{"formula": "4H-silicon carbide", "case": "pair made of a hydrogen interstitial defect and silicon-site titanium (Hᵢ–Ti_{Si}), 4H polytype, charge 0, spin 1/2, on the quasi-cubic site of Si, about Cs symmetry, nucleus: C with 3 Si at 1.84 Å and 1 Ti at 2.09 Å, 2.09 Å from the atom with the most spin", "xc": "HSE06", "remark": "this charge is never the stable one", "¹³C Fermi contact term a [MHz]": -9.54, "axial component b of the carbon-13 hyperfine tensor (A∥ = a + 2b) [MHz]": 2.43, "spin density integrated over the atom's Voronoi cell [electrons]": 0.023, "atomic s spin population ρs (PAW sphere) [electrons]": -0.001, "PAW-sphere p spin population of the atom [electrons]": 0.004}
{"formula": "diamond (carbon)", "case": "substitutional sulfur (S_{C}), charge -1, spin 1/2, about C2v symmetry, nucleus: C with 4 C at 1.53 to 1.56 Å, 3.07 Å from the atom with the most spin, mean of 4 alike", "xc": "DD-PBE0 on HSE06 geometries", "remark": "probably depends on the cell's size", "¹³C Fermi contact term a [MHz]": 25.9, "axial component b of the carbon-13 hyperfine tensor (A∥ = a + 2b) [MHz]": 0.73, "spin density integrated over the atom's Voronoi cell [electrons]": 0.008}